Computed values

At the r²SCAN level, tetragonal SrSnO3 in I4/mcm shows an average high-frequency dielectric constant of 3.958, a n_avg (long-wavelength limit, mean over directions) of 1.990 and a birefringence (ne − no) of 0.017.
According to r²SCAN+D3(BJ)-ATM, monoclinic CsScSe2 in C2/c has an average high-frequency dielectric constant of 3.685 and a n_avg (long-wavelength limit, mean over directions) of 1.920.
At the r²SCAN level, tetragonal Rb2SeCl4IBr in I4mm ((110) plane strained biaxially by +2.4%) shows an average high-frequency dielectric constant of 3.688 and a n_avg (long-wavelength limit, mean over directions) of 1.921.
At the GGA-PBEsol level, monoclinic SrBiBO4 in C2/m (same cell size and shape as BaBiBO4) shows an average high-frequency dielectric constant of 4.050 and a n_avg (long-wavelength limit, mean over directions) of 2.013.
According to EV93, tetragonal AgInI4 in I-4 (under an applied pressure of 3 GPa) has an average high-frequency dielectric constant of 4.886 and a n_avg (long-wavelength limit, mean over directions) of 2.210.
According to r²SCAN+D3(BJ)-ATM, trigonal MgBi2O6 in P-31m (remark: doubtful) has an average high-frequency dielectric constant of 4.990 and a n_avg (long-wavelength limit, mean over directions) of 2.234.
According to GGA-PBEsol, monoclinic Ag3SnF7 in Cm (under an applied pressure of 4 GPa) (remark: doubtful) has an average high-frequency dielectric constant of 3.739 and a n_avg (long-wavelength limit, mean over directions) of 1.934.
According to GGA-PBEsol, orthorhombic SrIBr in Pnma has an average high-frequency dielectric constant of 4.406 and a n_avg (long-wavelength limit, mean over directions) of 2.099.
According to GGA-PBEsol, Ca2MgAl6C6 in P-31m (remark: doubtful) has an average high-frequency dielectric constant of 8.859, a κl,avg (300 K) of 12.83 W m-1 K-1, a κL perpendicular to c at room temperature of 14.58 W m-1 K-1, a c-axis component of the lattice thermal conductivity tensor at room temperature of 9.328 W m-1 K-1, an isotropic average of the lattice thermal conductivity tensor at room temperature in the absence of isotopic disorder of 13.06 W m-1 K-1 and a n_avg (long-wavelength limit, mean over directions) of 2.976.
At the GGA-PBEsol level, tetragonal AgHg2ScSe4 in I-42m (remark: doubtful) shows an average high-frequency dielectric constant of 9.682 and a n_avg (long-wavelength limit, mean over directions) of 3.111.
At the r²SCAN level, trigonal SrGe2S3 in P-3m1 (remark: doubtful) shows an average high-frequency dielectric constant of 11.30 and a n_avg (long-wavelength limit, mean over directions) of 3.362.
At the r²SCAN+D3(BJ) level, monoclinic Mg3CdSSeTe2 in Cm (under an applied pressure of 4 GPa) shows an average high-frequency dielectric constant of 5.079 and a n_avg (long-wavelength limit, mean over directions) of 2.254.
At the r²SCAN+D3(BJ)-ATM level, monoclinic Ca3PF3 in P2_1/m (remark: doubtful) shows an average high-frequency dielectric constant of 3.703 and a n_avg (long-wavelength limit, mean over directions) of 1.924.
At the r²SCAN level, Cs2Na2Mg4Sb3As in I4mm (remark: doubtful) shows an average high-frequency dielectric constant of 6.713 and a n_avg (long-wavelength limit, mean over directions) of 2.591.
According to GGA-PBEsol, orthorhombic MgCdZn2Se4 in Amm2 (remark: doubtful) has an average high-frequency dielectric constant of 6.790 and a n_avg (long-wavelength limit, mean over directions) of 2.606.
At the GAM level, CsAuF6 in R-3 (-3% biaxial strain in the (10-10) plane) shows an average high-frequency dielectric constant of 2.620 and a n_avg (long-wavelength limit, mean over directions) of 1.619.